Formula; Space group; System; Theory; Remark; Result
Hf3Ir6Zn2Ga; Immm; -; GGA-PBEsol; -; formation energy -0.71 eV atom⁻¹
Na2CrSnI6; R3; -; PBEsol+DMFT; -; "largest persistent d-electron local moment in the paramagnet 4.006 Bohr magnetons; maximum instantaneous local moment of a d shell 4.076 Bohr magnetons"
MnP-type IrSi; -; -; PET-OMAD-S (machine-learned potential); without LO-TO splitting; highest phonon wavenumber at q = 0 (without LO–TO splitting) 448 cm-1
Cu2InBSe4; I-4; -; GGA-PBEsol; -; formation energy -0.24 eV atom⁻¹
Ba2SrLa3N3O3; Cm, No. 8; -; SOGGA11; -; calculated energy band gap 1.46 eV
MgTi2Ta; Cmmm; on the lattice of MgSc2Ta; GGA-PBEsol; -; "mean density of states in a window of roughly ±0.2 eV centred on EF 0.916 states/eV per atom; average band velocity magnitude at EF 2.285 10⁵ m/s; direction-averaged ωp 3.087 eV; ρ0λ averaged over transport directions 15.88 10⁻¹⁶ Ω m²"
YSc2Ga2N5; R-3m, No. 166; -; PET-OMAD-S (machine-learned potential); without LO-TO splitting; highest phonon wavenumber at q = 0 (without LO–TO splitting) 657 cm-1
W4AlC2As; P-6m2, No. 187; -; MS2; -; mean density of states in a window of roughly ±0.2 eV centred on EF 0.590 states/eV per atom
Nb5Cr; Cmmm, No. 65; under an applied pressure of 5 GPa; PET-OMat-S (machine-learned potential); -; cell volume per atom 16.8 Å³ per atom
Sc3PdAl3Si2; P-62m, No. 189; -; HSE; -; mean density of states in a window of roughly ±0.2 eV centred on EF 0.311 states/eV per atom
Li2Ba2SbBi; P-6m2; -; SG4; -; bulk modulus B 31 GPa
Ta2CSb; P6_3/mmc, No. 194; -; LDA; -; cell volume per atom 15.3 Å³ per atom